## amorphous In-Ga-Zn oxide (In:Ga:Zn = 5:1:6), In atom (bonded to 5 O; 2.83 Å from the defect) at an O vacancy holding one H (charge +1; as H on metal; the missing O was bonded to 3 In and 1 Zn; nearest metals Zn at 2.0 Å, In at 2.3 Å, In at 2.4 Å, In at 2.8 Å and In at 2.8 Å)
r²SCAN results
remark: such values missed their lab check, which had only other elements; a learned potential made the glass; the sign means little, as η is near 1
quadrupole coupling C_Q of ¹¹⁵In: -191 MHz
field-gradient asymmetry η: 0.99

## a-InGaZnO$_{4}$ at a low density of 5.24 g/cm³, In atom (with a share of the trapped electrons; neighbours O at 2.10, 2.20, 2.25 and 2.63 Å; nearest metal In at 2.83 Å; 4.36 Å from the defect) at interstitial H (charge -1; as a hydroxyl; nearest metals Zn at 2.5 Å, Zn at 2.6 Å, In at 2.8 Å, Ga at 2.9 Å and Zn at 3.1 Å)
r²SCAN results
remark: such values missed their lab check, which had only other elements; a learned potential made the glass; the structure isn't a minimum in HSE06; metals trap two of the electrons, and in HSE06 such forms are almost never as stable as charge +1
quadrupole coupling C_Q of ¹¹⁵In: -366 MHz
field-gradient asymmetry η: 0.75

## non-crystalline In–Ga–Zn oxide with [In]:[Ga]:[Zn] = 1:4:1, In atom (bonded to 5 O; to 6 O without the defect; 2.50 Å from the defect) at an O vacancy (charge +2; the missing O was bonded to 3 In and 1 Ga; nearest metals In at 2.4 Å, In at 2.5 Å, In at 2.5 Å, Ga at 2.5 Å and Ga at 3.2 Å)
LAK on r²SCAN geometries results
remark: such values missed their lab check, which had only other elements; a learned potential made the glass; includes a lasting rearrangement of the glass
quadrupole coupling C_Q of ¹¹⁵In: 123 MHz

## amorphous In-Ga oxide (In:Ga = 2:1), In atom (bonded to 6 O; to 5 O without the defect; 3.58 Å from the defect) at an O vacancy (charge +2; the missing O was bonded to 2 In and 1 Ga; nearest metals Ga at 1.9 Å, In at 2.5 Å, In at 2.8 Å, In at 3.2 Å and In at 3.6 Å)
HSE06 on r²SCAN geometries results
remark: such values missed their lab check, which had only other elements; a learned potential made the glass; includes a lasting rearrangement of the glass
quadrupole coupling C_Q of ¹¹⁵In: -100 MHz

## amorphous In-Ga-Zn oxide (In:Ga:Zn = 3:2:1), In atom (bonded to 6 O; to 7 O without the defect; 3.73 Å from the defect) at an O vacancy holding one H (charge -1; as H on metal; the missing O was bonded to 1 In, 2 Ga and 1 Zn; nearest metals Ga at 1.8 Å, Ga at 2.2 Å, In at 2.5 Å, Ga at 3.0 Å and Zn at 3.2 Å)
HSE06 on r²SCAN geometries results
remark: such values missed their lab check, which had only other elements; a learned potential made the glass; it may ionize in a larger cell; metals trap two of the electrons, and in HSE06 such forms are almost never as stable as charge +1; includes a lasting rearrangement of the glass
quadrupole coupling C_Q of ¹¹⁵In: 174 MHz

## amorphous In-Zn-O with In:Zn = 5:1, In atom (neighbours O at 2.16, 2.16, 2.17, 2.20 and 2.22 Å; H at 1.85 Å; nearest metal Zn at 3.08 Å; 1.85 Å from the defect) at interstitial H (charge -1; as H on metal; nearest metals In at 1.9 Å, In at 1.9 Å, In at 3.1 Å, In at 3.3 Å and Zn at 3.4 Å)
r²SCAN results
remark: such values missed their lab check, which had only other elements; a learned potential made the glass; usually not the lowest form at this charge; the sign means little, as η is near 1
quadrupole coupling C_Q of ¹¹⁵In: -117 MHz
field-gradient asymmetry η: 0.94

## non-crystalline In–Ga–Zn oxide with [In]:[Ga]:[Zn] = 10:1:1, In atom (bonded to 6 O; 2.95 Å from the defect) at interstitial H (charge +1; as a hydroxyl; nearest metals In at 2.8 Å, In at 2.9 Å, In at 2.9 Å, In at 3.0 Å and In at 3.0 Å)
r²SCAN results
remark: such values missed their lab check, which had only other elements; a learned potential made the glass; includes a lasting rearrangement of the glass
quadrupole coupling C_Q of ¹¹⁵In: 117 MHz
field-gradient asymmetry η: 0.49

## amorphous In-Zn oxide (In:Zn = 1:5), In atom (bonded to 5 O; 3.17 Å from the defect) at interstitial H (charge +1; as a hydroxyl; nearest metals Zn at 2.3 Å, Zn at 2.4 Å, Zn at 2.5 Å, Zn at 2.6 Å and Zn at 3.1 Å)
HSE06 on r²SCAN geometries results
remark: such values missed their lab check, which had only other elements; a learned potential made the glass
quadrupole coupling C_Q of ¹¹⁵In: -184 MHz

## amorphous In-Zn-O with In:Zn = 2:1, In atom (bonded to 6 O; 3.71 Å from the defect) at an O vacancy (charge +2; the missing O was bonded to 3 In; nearest metals In at 2.3 Å, In at 2.7 Å, In at 2.8 Å, Zn at 2.9 Å and Zn at 3.0 Å)
HSE06 on r²SCAN geometries results
remark: such values missed their lab check, which had only other elements; a learned potential made the glass; includes a lasting rearrangement of the glass; the sign means little, as η is near 1
quadrupole coupling C_Q of ¹¹⁵In: -141 MHz

## non-crystalline In–Ga–Zn oxide with [In]:[Ga]:[Zn] = 2:3:1, In atom (bonded to 5 O at 2.04 to 2.32 Å), quenched sample no. 4, free of defects
r²SCAN with semicore states results
remark: such values missed their lab check, which had only other elements; a learned potential made the glass
quadrupole coupling C_Q of ¹¹⁵In: -69 MHz

## amorphous In-Ga-O with In:Ga = 3:1, In atom (bonded to 5 O; 3.50 Å from the defect) at an O vacancy (charge 0; the missing O was bonded to 3 In and 1 Ga; nearest metals Ga at 1.6 Å, In at 2.0 Å, In at 2.3 Å, In at 2.7 Å and Ga at 3.4 Å)
HSE06 on r²SCAN geometries results
remark: such values missed their lab check, which had only other elements; a learned potential made the glass; it may ionize in a larger cell
quadrupole coupling C_Q of ¹¹⁵In: 184 MHz

## non-crystalline In–Ga–Zn oxide with [In]:[Ga]:[Zn] = 4:1:1, In atom (bonded to 6 O; 3.68 Å from the defect) at an O vacancy (charge +2; the missing O was bonded to 4 In; nearest metals In at 2.2 Å, In at 2.4 Å, In at 2.5 Å, In at 2.7 Å and In at 3.6 Å)
LAK on r²SCAN geometries results
remark: such values missed their lab check, which had only other elements; a learned potential made the glass
quadrupole coupling C_Q of ¹¹⁵In: -88 MHz

## amorphous In-Ga-O with In:Ga = 1:2, In atom (bonded to 6 O at 2.05 to 2.51 Å), quenched sample no. 3, free of defects
LAK on r²SCAN geometries results
remark: such values missed their lab check, which had only other elements; a learned potential made the glass
quadrupole coupling C_Q of ¹¹⁵In: 341 MHz

## non-crystalline In–Ga–Zn oxide with [In]:[Ga]:[Zn] = 5:1:3, In atom (bonded to 5 O and 1 H; to 6 O without the defect; 2.09 Å from the defect) at an O vacancy holding one H (charge -1; as H on metal; the missing O was bonded to 3 In and 1 Zn; nearest metals In at 2.0 Å, In at 2.0 Å, Zn at 2.3 Å, In at 2.5 Å and In at 3.7 Å)
HSE06 on r²SCAN geometries results
remark: such values missed their lab check, which had only other elements; a learned potential made the glass; it may ionize in a larger cell; metals trap two of the electrons, and in HSE06 such forms are almost never as stable as charge +1
quadrupole coupling C_Q of ¹¹⁵In: -142 MHz

## non-crystalline In–Ga–Zn oxide with [In]:[Ga]:[Zn] = 2:1:2, In atom (neighbours O at 2.06, 2.06, 2.19 and 2.22 Å; H at 1.85 and 2.37 Å; nearest metal In at 3.12 Å; 1.85 Å from the defect) at an O vacancy holding two H (charge 0; as two H on metals; the missing O was bonded to 1 In, 1 Ga and 1 Zn; nearest metals Ga at 1.7 Å, Zn at 2.1 Å, In at 2.2 Å, Zn at 3.4 Å and Ga at 3.5 Å)
LAK on r²SCAN geometries results
remark: such values missed their lab check, which had only other elements; a learned potential made the glass
quadrupole coupling C_Q of ¹¹⁵In: 386 MHz
field-gradient asymmetry η: 0.48

## amorphous In-Ga oxide (In:Ga = 1:1), In atom (bonded to 6 O; 3.52 Å from the defect) at an O vacancy with one H 2.5 Å away (charge -1; as H on metal; the missing O was bonded to 3 In; the metals nearest to the vacant site are In at 1.6 Å, In at 1.9 Å, In at 2.2 Å, Ga at 3.2 Å and In at 3.5 Å)
r²SCAN results
remark: such values missed their lab check, which had only other elements; a learned potential made the glass; metals trap two of the electrons, and in HSE06 such forms are almost never as stable as charge +1
quadrupole coupling C_Q of ¹¹⁵In: -372 MHz
field-gradient asymmetry η: 0.07

## amorphous In-Ga-Zn oxide (In:Ga:Zn = 2:1:1), In atom (bonded to 5 O; to 6 O without the defect; 2.02 Å from the defect) at an O vacancy holding one H (charge -1; as H on metal; the missing O was bonded to 1 In, 1 Ga and 1 Zn; nearest metals Zn at 1.5 Å, Ga at 1.8 Å, In at 2.0 Å, Ga at 2.7 Å and Zn at 3.5 Å)
r²SCAN results
remark: such values missed their lab check, which had only other elements; a learned potential made the glass; the structure isn't a minimum in HSE06; it may ionize in a larger cell; metals trap two of the electrons, and in HSE06 such forms are almost never as stable as charge +1; the sign means little, as η is near 1
quadrupole coupling C_Q of ¹¹⁵In: -216 MHz
field-gradient asymmetry η: 0.98

## non-crystalline In–Ga–Zn oxide with [In]:[Ga]:[Zn] = 1:2:1, In atom (neighbours O at 2.07, 2.08, 2.08, 2.10 and 2.63 Å; nearest metal Ga at 2.97 Å; 2.81 Å from the defect) at interstitial H (charge +1; as a hydroxyl; nearest metals Ga at 2.3 Å, Ga at 2.4 Å, In at 2.8 Å, Ga at 2.9 Å and In at 3.0 Å)
HSE06 on r²SCAN geometries results
remark: such values missed their lab check, which had only other elements; a learned potential made the glass; includes a lasting rearrangement of the glass
quadrupole coupling C_Q of ¹¹⁵In: -252 MHz
field-gradient asymmetry η: 0.32

## amorphous In-Ga-Zn oxide (In:Ga:Zn = 1:3:6), In atom (bonded to 4 O; 3.98 Å from the defect) at an O vacancy holding one H (charge +1; as H on metal; the missing O was bonded to 4 Zn; nearest metals Zn at 1.8 Å, Zn at 2.1 Å, Zn at 2.7 Å, Zn at 2.8 Å and Ga at 3.5 Å)
HSE06 on r²SCAN geometries results
remark: such values missed their lab check, which had only other elements; a learned potential made the glass
quadrupole coupling C_Q of ¹¹⁵In: -293 MHz

## non-crystalline In–Ga–Zn oxide with [In]:[Ga]:[Zn] = 3:1:1, In atom (bonded to 6 O; 3.94 Å from the defect) at an O vacancy with one H 2.7 Å away (charge -1; as H on metal; the missing O was bonded to 4 In; the metals nearest to the vacant site are In at 1.9 Å, In at 2.3 Å, In at 2.6 Å, In at 2.7 Å and In at 2.8 Å)
r²SCAN results
remark: such values missed their lab check, which had only other elements; a learned potential made the glass; it may ionize in a larger cell; metals trap two of the electrons, and in HSE06 such forms are almost never as stable as charge +1
quadrupole coupling C_Q of ¹¹⁵In: -188 MHz
field-gradient asymmetry η: 0.51

## non-crystalline In–Ga–Zn oxide with [In]:[Ga]:[Zn] = 2:1:3, In atom (neighbours O at 2.13, 2.19, 2.19, 2.22 and 2.23 Å; H at 1.97 Å; nearest metal Zn at 2.96 Å; 1.97 Å from the defect) at an O vacancy holding one H (charge +1; as H on metal; the missing O was bonded to 4 In; nearest metals In at 2.1 Å, In at 2.2 Å, In at 2.4 Å, In at 2.7 Å and Zn at 3.0 Å)
r²SCAN results
remark: such values missed their lab check, which had only other elements; a learned potential made the glass
quadrupole coupling C_Q of ¹¹⁵In: 167 MHz
field-gradient asymmetry η: 0.42

## amorphous In-Zn-O with In:Zn = 1:1, In atom (neighbours O at 2.10, 2.11, 2.12, 2.15 and 2.17 Å; nearest metal Zn at 3.09 Å; 2.48 Å from the defect) at an O vacancy (charge +2; the missing O was bonded to 3 In and 1 Zn; nearest metals In at 2.0 Å, Zn at 2.2 Å, In at 2.4 Å, In at 2.5 Å and In at 3.5 Å)
HSE06 on r²SCAN geometries results
remark: such values missed their lab check, which had only other elements; a learned potential made the glass
quadrupole coupling C_Q of ¹¹⁵In: 183 MHz
field-gradient asymmetry η: 0.66